Computed values

1. amorphous Al2O3 on amorphous InGa3Zn2O8, Zn atom (bonded to 3 O at 1.82 to 1.99 Å; 2.8 Å from the defect's centre; 0.2 Å into the amorphous InGa3Zn2O8 from the interface) at an O vacancy (charge +2; 0.2 Å into the amorphous InGa3Zn2O8 from the interface) in a stack: HSE06 hybrid DFT (remark: one small model of the interface; includes a wider rearrangement of the stack) ground-state intrinsic atomic orbital charge q$_{IAO}$ of Zn 1.53 e
2. bilayer model 2 of a-SiO$_{2}$ on top of a-InGaZnO$_{4}$, Zn atom (bonded to 3 O at 1.93 to 2.09 Å and 1 N at 1.95 Å; bonded to the added N; 1.4 Å into the amorphous InGaZnO4 from the interface) at an O vacancy with added N (charge -1; 2.2 Å into the amorphous InGaZnO4 from the interface) in a stack: HSE06 hybrid DFT (remark: one small model of the interface; includes a wider rearrangement of the stack) ground-state intrinsic atomic orbital charge q$_{IAO}$ of Zn 1.52 e
3. amorphous HfO2 on amorphous In3GaZn2O8, Zn atom (bonded to 2 O at 1.96 to 2.06 Å and 1 Hf at 3.06 Å; 1.5 Å from the defect's centre; 1.0 Å into the amorphous In3GaZn2O8 from the interface) at an O vacancy (charge 0; 0.1 Å into the amorphous HfO2 from the interface) in a stack: HSE06 hybrid DFT (remark: one small model of the interface) ground-state intrinsic atomic orbital charge q$_{IAO}$ of Zn 1.04 e